Calculations on a surface O atom (bonded to 2 Ga, and to Ga of the adsorbate; 1.7 Å below the adsorbate-free surface's top heavy atom; one of 2 alike) beside the adsorbed product of the step O-H* + O-GaEt2* → (O)2GaEt* + C2H6 (earlier: GaEt3 binds at O-H and loses Et as C2H6) on hydroxylated β-Ga2O3(010), with 5.8 terminal OH and 5.8 bridging OH per nm² (coverage 0.73 per nm²) with r²SCAN+rVV10 (remark: the product may have lower forms) yield a shortest bond length O-Ga of 1.86 Å, a longest bond length O-Ga of 1.91 Å and a bond length O-Ga (to the adsorbate) of 1.96 Å.